First-principles data

With HSE06, we obtain for a substitutional Mo impurity at the vanadium site (Mo_{V}) in tetragonal VNi₂Si₃ in P-4m2, tetragonal (1 of 4 replaced) a N(E) within ~0.4 eV of EF of 0.400 states/eV per atom.
With SevenNet-0 (machine-learned potential), we obtain for the (001) facet of orthorhombic NiHfAs₂ in Pnma, orthorhombic (film 19.4 angstroms in thickness) a surface energy of 1.01 J/m2.
Calculations on the (100) facet of orthorhombic Ge₂Te₂S in Cmc2₁, orthorhombic (film 7.7 angstroms in thickness) with LDA yield an electron work function of 5.23 eV.
Calculations on a substitutional Pb impurity at the Sb site (Pb_{Sb}) (9-fold site) in hexagonal CaCo₆Sb₄ in P-6m2, hexagonal (1 of 12 replaced) with r²SCAN yield a N(E) within ~0.4 eV of EF of 0.613 states/eV per atom and a DOS spin polarization near EF of -24.32 %.
With r²SCAN, we obtain for a substitutional F impurity at the N site (F_{N}) in zinc blende GaN in F-43m, cubic (1 of 16 replaced) a substitution energy E_sub of 0.35 eV.
With HSE12s+SOC, we obtain for hexagonal SrPtZn in P-6m2, hexagonal a N(E) within ~0.2 eV of EF of 0.341 states/eV per atom and a mean carrier speed at the Fermi energy of 7.774 10⁵ m/s.
Calculations on a neutral Te-on-Ga antisite (Te_{Ga}) (site 4 of 4) in trigonal ordered GaTe₀.₂₅S₀.₇₅ in P3m1, trigonal (32-atom cell, chemical potentials of the pure elements) with BEEF-vdW (remark: doubtful: it includes the strain energy of another functional's geometry) yield a formation enthalpy of 3.66 eV.
With PBEsol, we obtain for triclinic Sc₁₄Hf₁₄Ir₁₉Pd₂ in P-1, triclinic (mid pair) (remark: doubtful: the cells may differ in a second way, such as a distortion that only some of them made, so their differences needn't come from the stated change) a pair binding energy (negative = bound) of 0.044 eV.
With HSE06, we obtain for the (010) surface of TiCoNi2Al2 in Cmmm (6.2 Å film) a N(E) within ~0.2 eV of EF of 0.436 states/eV per atom.
Calculations on orthorhombic Cs₂PdSb₂ in Cmcm, orthorhombic with LAK (remark: doubtful: it includes the strain energy of another functional's geometry) yield a formation energy from the elements of -0.61 eV per atom.
Calculations on a thin film exposing the (101) face of CaCl₂ (thickness of about 14 Å, with substitution of the outermost Cl by F) with HISS yield an E_vac − E_CBM of 0.77 eV.
With SevenNet-l3i5 (machine-learned potential), we obtain for a substitutional Pb impurity at the In site (Pb_{In}) in hexagonal AuIn in P6₃/mmc, hexagonal (1 of 16 replaced) a substitution energy E_sub of 0.32 eV.
With OFR2, we obtain for LaLuO3 in Pnma (remark: doubtful: it includes the strain energy of another functional's geometry) a formation energy from the elements of -3.62 eV per atom.
Calculations on the (110) facet of tetragonal Hf₅MoFe₄ in P4/mmm, tetragonal (film 8.8 angstroms in thickness) with r²SCAN yield a total magnetic moment per atom of 0.47 μB per atom.
With vdW-DF-cx, we obtain for a substitutional Au impurity at the Hg site (Au_{Hg}) (site 2 of 2) in tetragonal CuHg₂AlS₄ in I-4, tetragonal (1 of 10 replaced) (remark: doubtful) a cell spin magnetic moment of 0.390 Bohr magnetons and a maximum site-projected spin moment of 0.067 Bohr magnetons.
Calculations on hexagonal TiVZn₆ in P-6m2, hexagonal with HSE06 yield a N(E) within ~0.4 eV of EF of 0.391 states/eV per atom.
Calculations on a substitutional B impurity at the C site (B_{C}) (site 1 of 2) in shortite Na₂Ca₂C₃O₉ (1 of 6 replaced) with HSE06 yield an a-axis lattice constant of 4.936 Å, a b lattice parameter of 11.02 Å, a c-axis lattice parameter of 7.278 Å, a mean dopant-site bond length (CN = 3) of 1.356 Å and a volume change per atom of 1.288 %.
Calculations on the (11-20) surface of Ca2LaAg2Ge2 in R-3m (6.8 Å film) with r²SCAN yield a N(E) within ~0.2 eV of EF of 0.471 states/eV per atom.
Calculations on tetragonal SrAg₂AuGa₄ in I4/mmm, tetragonal with PBEsol yield a formation energy from the elements of -0.28 eV per atom.
Calculations on the (10-10) surface of CrIr2 in P-62m (12.4 Å film) with PET-OMat-S (machine-learned potential) yield a surface energy of 2.56 J/m2.
With r²SCAN, we obtain for a Be substitutional (Be_{Si}) (site 3 of 3) in open-framework Si (Si24) (1 of 36 replaced) an a-axis lattice constant of 3.738 Å, a b lattice parameter of 10.73 Å, a c-axis lattice parameter of 12.80 Å, a mean dopant-site bond length (CN = 4) of 2.235 Å and a volume change per atom of -1.442 %.
Calculations on the (111) surface of Ba6Sr2Pd in Fm-3m (14.4 Å film) with optB88-vdW (remark: doubtful: it includes the strain energy of another functional's geometry) yield a surface energy of 0.31 J/m2.
With BEEF-vdW, we obtain for the (110) surface of MgTiCuIn in P4mm (8.5 Å film) (remark: doubtful: it includes the strain energy of another functional's geometry) a surface energy of 1.05 J/m2.
With mBEEF, we obtain for the (110) facet of cubic PuTe in Fm-3m, cubic (film 4.3 angstroms in thickness) (remark: doubtful: it includes the strain energy of another functional's geometry) a surface energy of 0.65 J/m2.
Calculations on a neutral vacant Zn site (Vac_{Zn}) (site 3 of 4) in monoclinic ordered Mg₀.₅Zn₀.₅S₀.₈₇₅Se₀.₁₂₅ in Pm, monoclinic (32-atom supercell) with PBEsol (remark: doubtful: the moment doesn't fit the electron count, so bands are partly filled on this k-mesh) yield a calculated maximum gap around the Fermi energy of 2.048 eV and a calculated E_LUMO − E_HOMO of 0.000 eV.
With r2SCAN+D3(BJ), we obtain for a substitutional Cd impurity at the Sn site (Cd_{Sn}) (site 5 of 5) in monoclinic Y₂Rh₃Sn₅ in P2₁, monoclinic (1 of 20 replaced) a N(E) within ~0.4 eV of EF of 0.431 states/eV per atom.
With PBEsol, we obtain for a substitutional Pd impurity at the Si site (Pd_{Si}) in eta-Fe₅Si₃ (8.33% Pd doping) a N(E) within ~0.4 eV of EF of 0.888 states/eV per atom, a DOS spin polarization near EF of -37.87 %, a cell spin magnetic moment of 32.94 Bohr magnetons and a maximum site-projected spin moment of 2.389 Bohr magnetons.
With PBEsol, we obtain for rhombohedral Ag₄Co₃IrTe₈ in R-3m, rhombohedral a c33 of 193.4 GPa, a c44 of 4.89 GPa, a maximum phonon frequency at Γ (simulation cell) of 260.9 cm^-1 and a ν (Hill average) of 0.402.
With r2SCAN+SOC, we obtain for La substituting for Ba in Ba2Au in I4/mmm (1 in 18) a N(E) within ~0.4 eV of EF of 0.895 states/eV per atom.
With HSE06, we obtain for the (11-20) facet of trigonal BaLaNi₂As₂ in P-3m1, trigonal (film 8.2 angstroms in thickness) a N(E) within ~0.2 eV of EF of 0.514 states/eV per atom.
With r²SCAN, we obtain for orthorhombic W₂Si in Fddd, orthorhombic an a-axis lattice constant of 4.861 Å, a b lattice parameter of 8.457 Å and a c-axis lattice parameter of 16.82 Å.
Calculations on a neutral Ta-on-Ru antisite (Ta_{Ru}) in hexagonal Ta₂RuAl₃ in P6₃/mmc, hexagonal (36-atom supercell) with r²SCAN yield a N(E) within ~0.4 eV of EF of 0.604 states/eV per atom.